Computed values

Ru<sub>3</sub>TaTi<sub>2</sub>(010) (Cmmm) (d<sub>slab</sub> = 19.5 Å) was studied in r²SCAN, where its computed E<sub>g</sub> equals 0.00 eV.
Pt<sub>3</sub>Sc<sub>2</sub>Mg<sub>2</sub> (R-3m) was studied in GGA-PBEsol, where its V/N equals 18.2 Å³ per atom.
Within HSE, Pd<sub>2</sub>ScMg<sub>2</sub>(10-10) (P-3m1) (d<sub>slab</sub> = 11.7 Å) (remark: doubtful: it includes the strain energy of another functional's geometry) is found to have an E<sub>surf</sub> of 1.20 J m-2.
A neutral N vacancy (site 5 of 5) in In2B3N5 (Cm) (30-atom cell) was studied in LDA, where its total spin magnetic moment of the cell equals 0.969 μ_B and its largest local spin magnetic moment μ<sub>spin</sub> equals 0.377 μ_B.
Within HSE, Mg substituting for W in tetragonal WO3 (P4/ncc) (1 in 8) (remark: doubtful) is found to have a total spin magnetic moment of the cell of 3.999 μ_B.
Within SOGGA, Ge on the C site (Ge<sub>C</sub>) in AlTi<sub>2</sub>C MAX phase (on 1 of 8 sublattice sites) (remark: doubtful: it includes the strain energy of another functional's geometry) is found to have a substitution energy E<sub>sub</sub> of 3.89 eV.
Within r2SCAN+D4, neutral antisite In on the Sb sublattice (In<sub>Sb</sub>) (next to 3 Ga and 1 In) in Ga<sub>3</sub>InAsSb<sub>3</sub> (R3m) (32-atom host supercell, chemical potentials taken from the elemental phases) (remark: doubtful: it includes the strain energy of another functional's geometry) is found to have a formation energy of 1.40 eV.
Within r²SCAN, HfZr3P4 (P3m1) is found to have a lattice parameter a of 3.697 Å and a c-axis lattice parameter of 12.52 Å.
D024 Pd<sub>3</sub>Zr(0001) (d<sub>slab</sub> = 11.5 Å) was studied in EAM (force field), where its E<sub>surf</sub> equals 1.58 J m-2.
Te on the Po site (Te<sub>Po</sub>) in CuBa<sub>2</sub>PoO<sub>6</sub> (Fm-3m) (on 1 of 4 sublattice sites) was studied in GGA-PBEsol, where its substitution energy E<sub>sub</sub> equals -1.63 eV.
Within GGA-PBEsol, Ti substituting for Hf (site 2 of 2) in Hf3Ta2NbC6 (P-3m1) (1 in 9) is found to have a N(E) within ~0.4 eV of E<sub>F</sub> of 0.279 states/eV per atom.
Within GGA-PBEsol, the (100) surface of IrRh3 (I4/mmm) (7.6 Å film) is found to have an E<sub>surf</sub> of 3.03 J m-2.